1. Ba2ZnMoO6 [Fm-3m]: DD-r2SCANH with spin-orbit coupling lowest direct band-to-band transition energy minus band gap in DD-r2SCANH 0.08 eV
2. tetragonal V5O12 (vanadium oxide) [I-4]: r2SCAN volume 11.3 Å³/atom